Simulation summary

With revPBE, we obtain for AgNbO$_3$ (space group Pm$\bar{3}$m) (remark: without LO-TO splitting) a highest-frequency Γ mode without LO–TO splitting of 453 cm⁻¹.
With MACE-MPA-0 (machine-learned potential), we obtain for AlSc$_2$InN$_4$ (space group I4/mmm) an elastic stiffness coefficient c$_{44}$ of 145.0 GPa.
Calculations on Ba$_2$TiSnO$_6$ (space group P4/mmm) with PBE0 yield a theoretical minimum direct band gap of 4.184 eV.
With PBE+D3(BJ), we obtain for BiInSe$_2$Te (space group R3m) (remark: doubtful) an average electron effective mass of 0.20 m_0.
With PBEsol, we obtain for Si$_3$GeSn$_2$ (space group I$\bar{4}$m2) (at 3 GPa) a theoretical minimum direct band gap of 0.203 eV.
Calculations on PF$_5$ (space group P6$_3$/mmc) with r²SCAN+D3(BJ) (remark: doubtful) yield a unit-cell edge length a of 5.380 Å. In the lab, it shows a = 5.563, c = 6.176 Å (hexagonal, frozen solid).
Calculations on MnFe$_2$ (space group P$\bar{3}$m1) (-3% biaxial strain in the (0001) plane) with LDA yield a volume per atom of 9.4 Å³/atom.
Calculations on BiOF (space group R-3m) (-3.6% biaxial strain in the (0001) plane, other dimensions held) with PBEsol yield an avg. NN distance r$_{NN}$ of 2.337 Å, a shortest bond length from Bi to its first coordination sphere of 2.279 Å and a longest Bi bond length in the first coordination shell of 2.653 Å.